Simulation summary

- gas-phase dissociative electron attachment e⁻ + Et2S2 → CH3CH2SSCH2 + CH3⁻, parent molecule: diethyl disulfide: ωB97M-V//ωB97X-D3(BJ) (remark: not checked against measurements) minimum energy thermochemically required for the reaction at 0 K 3.52 eV
- Σ25 (710)[001] symmetric tilt grain boundary in fcc Rh: PBEsol + Landauer transport (remark: the same calculation in r2SCAN missed its lab check) specific resistance (resistance × area) 0.269 fΩ m², mean electron reflectivity 38.9 %, Landauer conductance divided by cross-sectional area 1.444 ×10¹⁵ S/m²
- (101) surface of α-cristobalite SiO<sub>2</sub> with a single-silanol density of 4.9 nm⁻², etch step (*O)2SiF2 + SF4(g) → (*O)SiF3 + *OSF3 (SF4 breaking the Si-O back bond; once the site has reacted with 1 HF), 1.63 nm² cell: HSE06-D3(BJ)//r2SCAN+rVV10 calculated electronic band gap of the thin slab prior to the step, with surface states included 7.72 eV, pre-reaction highest occupied energy level of the slab with respect to vacuum -9.16 eV, E<sub>LUMO</sub> (slab, before reaction, vs. vacuum) -1.44 eV, calculated electronic gap of the thin slab model with surface-bound products, counting surface states 6.80 eV
- C15 Laves phase BaPd<sub>2</sub> [No. 227], r2SCAN structure: r2SCAN + SOC + Boltzmann transport with a constant mean free path (remark: not checked against measurements) transverse orbital magnetoresistance ratio averaged over three axes for field times mean free path of 100 T nm 2.4 %, transverse orbital magnetoresistance ratio averaged over three axes for field times mean free path of 1000 T nm 120 %, ordinary (orbital) longitudinal magnetoresistance averaged over three axes at a field–mean-free-path product of 100 T nm 0.42 %, ordinary (orbital) longitudinal magnetoresistance averaged over three axes at a field–mean-free-path product of 1000 T nm 6.4 %
- gaseous SnMe3, name: trimethyltin: binary-encounter-Bethe (BEB) theory on Hartree-Fock orbitals with an ωB97M-V threshold (remark: not checked against measurements) total electron-impact ionization cross section at 50 eV 13.1 Å², total electron-impact ionization cross section at 70 eV 13.4 Å², total electron-impact ionization cross section at 100 eV 12.7 Å², total electron-impact ionization cross section at 200 eV 9.63 Å², total electron-impact ionization cross section at 500 eV 5.46 Å², total electron-impact ionization cross section at 1000 eV 3.26 Å²
- tetragonal (P42/nmc) HfO2 with Y on 12.5% of the cation sites, Ce on 6.25% of the cation sites and compensating vacancies on 3.12% of the O sites, stress-free, one quasi-random Hf26Y4Ce2O62 cell: DFT-HSE06 (remark: not checked against measurements; the tetragonal cell is distorted, and is tetragonal only on average) calculated energy band gap (counting any defect levels) 3.68 eV
- monoclinic HfO<sub>2</sub>, Cr<sub>Hf</sub> center, charge -2, spin 2, about C1 symmetry, nucleus: Hf with 7 O at 2.04 to 2.28 Å, 3.48 Å from the atom with the most spin, mean of 2 alike: r2SCAN on HSE06 geometries integrated spin magnetization in the atom's Voronoi volume 0.006 electrons
- gas-phase reaction PEt3 + NH3 → PEt2(NH2) + C2H6: transition-state theory on ωB97M-V//PBE0-D3(BJ) (remark: not checked against measurements; the barrier from the reactants' complex may be much higher) base-10 logarithm of the per-molecule reaction rate in s⁻¹ at 200 °C and p(co-reactant) = 100 Pa -29.5, base-10 logarithm of the per-molecule reaction rate in s⁻¹ at 300 °C and p(co-reactant) = 100 Pa -23.9, base-10 logarithm of the per-molecule reaction rate in s⁻¹ at 400 °C and p(co-reactant) = 100 Pa -19.9
- Ca-doped polar orthorhombic (Pca2_1) ZrO<sub>2</sub> with Ca on 3.12% of cation sites, compensating vacancies on 1.56% and uncompensated vacancies on 3.12% of the O sites, stress-free, one quasi-random Zr31CaO61 cell, single domain, axis 1 the long one and 3 along the polarization as counted from fluorite: DFT (LDA) (remark: not checked against measurements) piezoelectric modulus d<sub>33</sub> -6.0 pm/V, piezoelectric modulus d<sub>31</sub> 2.4 pm/V, piezoelectric modulus d<sub>32</sub> -3.3 pm/V, piezoelectric modulus d<sub>15</sub> -0.2 pm/V, piezoelectric modulus d<sub>24</sub> 10.0 pm/V, d33,f piezo coefficient of a clamped thin film (c-axis direction) -6.24 pm/V
- Cu [No. 225], P_Cu–S_Cu defect pair, 108-site supercell, 4.44 Å apart, on lattice sites 4.37 Å apart, sharing 2 host neighbours: DFT-r2SCAN nearest S–Cu separation 2.51 Å, off-center displacement of S 0.05 Å
- Al<sub>5</sub>Ni<sub>2</sub>Zr [No. 139]: PBEsol + Boltzmann transport (remark: the same calculation in r2SCAN missed its lab check) phonon-limited electron mean free path at 295 K along the a axis, calculated as ρλ divided by the phonon-limited resistivity 12.1 nm, EMFP at 295 K, ∥ c (ρλ product / phonon-limited resistivity) 13.4 nm, current-weighted electron MFP along a at 295 K 14.0 nm, c-axis electron mean free path at 295 K (current-weighted average) 14.4 nm
- Si-doped m-ZrO<sub>2</sub> (P21/c), 6.25 cat% Si, clamped to the polar phase's (001) plane at +2% biaxial strain, in its own lowest orientation, one quasi-random Zr30Si2O64 cell: r2SCAN+rVV10 volume/cation 35.20 Å^3, mean in-plane stress (tensile positive) 2.3 GPa